Simulation summary

formula & system & functional & remark & result \\
\hline
α-cristobalite SiO2(101) slab terminated by single silanols at a coverage of 4.9 nm⁻² & reaction O-H* + MoO2Cl2 → O-MoO2Cl* + HCl at a full inhibitor layer of (dimethylamino)trimethylsilane (bound by SiMe3(NMe2) + H* → SiC3H9* + C2H7N; 2.5 per nm²), less one molecule per cell,, 1.63 nm² cell, gas at 10 Pa & transition-state theory on rev-vdW-DF2//r2SCAN+rVV10 & not checked against measurements; with estimated vibrations & Arrhenius activation energy Ea with the adsorbed state as initial state, T = 400 °C 0.79 eV; log10[k(400 °C)/s⁻¹] for the adsorbed precursor state reacting 7.3; lg(k_rev/s⁻¹), T = 400 °C 10.6; log10 of the reactive uptake coefficient at 400 °C -6.5 \\
amorphous Si3N4 surface with 4.3 NH2 nm⁻² and 4.3 NH nm⁻² & reaction [C5H7O2]* + Mo(CO)6 → [C5H7O2]Mo(CO)5* + CO at a full inhibitor layer of acetylacetone (enol) (bound by Hacac + NH2* → C5H7O2* + NH3; 3.4 per nm²), less one molecule per cell,, 1.16 nm² cell, gas at 10 Pa & transition-state theory on ωB97M-V//r2SCAN+rVV10 & not checked against measurements; an unconfirmed saddle; its edge-sharing tetrahedra may be unusually reactive; one patch of a glass that a learned potential made; the slab has a lower form; with estimated vibrations & Arrhenius activation energy Ea with the adsorbed state as initial state, T = 250 °C 1.34 eV; log10[k(250 °C)/s⁻¹] for the adsorbed precursor state reacting -0.4; lg(k_rev/s⁻¹), T = 250 °C 4.9; log10 of the reactive uptake coefficient at 250 °C -10.9 \\
amorphous Al2O3 with 7.2 OH per nm² & reaction [C6H5N]H* + Hf(NMe2)4 → [C6H5N]Hf(NMe2)3* + HNMe2 (Hf(NMe2)4 = tetrakis(dimethylamido)hafnium) at a full inhibitor layer of aniline (bound by aniline + OH* → C6H6N* + H2O; 4.5 per nm²), 1.11 nm² cell, gas at 10 Pa & transition-state theory on ωB97M-V//r2SCAN+rVV10 & not checked against measurements; from a constrained structure, not a true saddle; one patch of a glass that a learned potential made; the slab has a lower form; with estimated vibrations & Arrhenius activation energy Ea with the adsorbed state as initial state, T = 250 °C 4.85 eV; log10[k(250 °C)/s⁻¹] for the adsorbed precursor state reacting -36.9; log10 of the reactive uptake coefficient at 250 °C -49.1 \\
bare Ru(0001) & reaction HfCp(OMe)3 → C8H13HfO3* + H* (by C-H scission; HfCp(OMe)3 = (cyclopentadienyl)trimethoxohafnium) at a full inhibitor layer of acetylacetone (enol) (bound by Hacac → C5H7O2* + ½ H2; 2.5 per nm²), 1.57 nm² cell, gas at 10 Pa & transition-state theory on r2SCAN+rVV10 & not checked against measurements; the inhibitors move aside, over an unknown barrier; with estimated vibrations & Arrhenius activation energy Ea with the adsorbed state as initial state, T = 250 °C 0.75 eV; log10 of the forward prefactor in s⁻¹ at 250 °C, with the adsorbed state as the initial state 8.4; log10[k(250 °C)/s⁻¹] for the adsorbed precursor state reacting 1.1; lg(k_rev/s⁻¹), T = 250 °C 9.3; log10 of the reactive uptake coefficient at 250 °C -9.6 \\